DFT results

According to DFT (LDA), a neutral barium vacancy (VBa) (site 1 of 3) in LiBa₅Nb₄O₁₅ in R-3m, no. 166 (25-atom host supercell) has a DOS near EF (about ±0.4 eV) of 0.434 states/eV per atom.
According to hybrid DFT (HSE06), Tl₂HgBr₄ in C2/m, no. 12 has a calculated minimum vertical band gap of 2.917 eV.
At the hybrid DFT (HSE06) level, a (100) slab of ZrNbGa in I4/mmm, no. 139 (film thickness 5.7 Å) shows a DOS near EF (about ±0.2 eV) of 0.855 states/eV per atom.
At the SOGGA level, substitutional scandium on the hafnium site (ScHf) (3-fold site) in Cr₂Hf₂C₃ in R3m, no. 160 (with 12.5% scandium) shows a DOS near EF (about ±0.4 eV) of 0.535 states/eV per atom, a total spin magnetic moment of the cell of 0.002 μB and a largest atomic spin magnetic moment of 0.006 μB.
At the SevenNet-0 (machine-learned potential) level, Hf₃Pd₂In₃ in P-62m, no. 189 shows a lowest Γ-point phonon frequency excluding acoustic modes (imaginary reported as negative) of 57.20 cm-1.
According to DFT (r2SCAN), ordered Ca₅N₂Se₀.₅S₁.₅ in P1, no. 1 (remark: doubtful) has a harmonic mean of the directional hole effective masses of 1.772 m_0.
At the DFT (PBEsol) level, MgNiAu₆ in P4/mmm, no. 123 shows a DOS near EF (about ±0.4 eV) of 0.481 states/eV per atom.
At the hybrid DFT (HSE06) level, a nanosheet of CoSI in C2/m, no. 12 (1-layer) shows a VBM depth below vacuum of 5.64 eV.
At the SevenNet-0 (machine-learned potential) level, a (100) slab of VPd₂ in Immm, no. 71 (film thickness 9.4 Å) shows a surface energy γ of 1.76 J/m².
According to r2SCAN+D3(BJ), a neutral strontium vacancy (VSr) (6-fold site) in Sr₄HfO₆ in R-3c, no. 167 (vs. pure elements, 44 atoms/cell) has an energy of formation of 7.30 eV.
According to DFT (LDA), substitutional iridium on the cobalt site (IrCo) in MgLa₂CoO₆ in R-3, no. 148 (on 1 of 4 sublattice sites) has a calculated largest energy gap near the Fermi level of 0.580 eV and a calculated E_gap (HOMO-LUMO) of 0.000 eV.
According to DFT (PBEsol), neutral hydrogen at an interstitial site (Hᵢ) in MoMnCo₂ in P4/mmm, no. 123 (vs. pure elements, 32 atoms/cell) has an energy of formation of -0.31 eV.